Calculated properties

formula, case, functional, remark, carbon-13 contact hyperfine coupling [MHz], ¹³C anisotropic hyperfine parameter b (A∥ = a + 2b) [MHz], atomic spin population (Voronoi partitioning) [electrons]
diamond (C), "Ag on a lattice site (Ag_{C}), charge 0, spin 3/2, about Td symmetry, nucleus: C with 4 C at 1.52 to 1.55 Å, 3.93 Å from the atom with the most spin, mean of 12 alike", PBEsol on HSE06 geometries, -, 11.0, 1.45, 0.034
3C-SiC, "Si self-interstitial (Si_{i}), 3C polytype, charge +2, spin 1, about C3v symmetry, nucleus: C with 4 Si at 1.88 to 1.89 Å, 5.67 Å from the atom with the most spin, mean of 9 alike", DD-PBE0 on HSE06 geometries, the ground state is unsure; the cell is far too small for this state, 7.71, 0.03, 0.004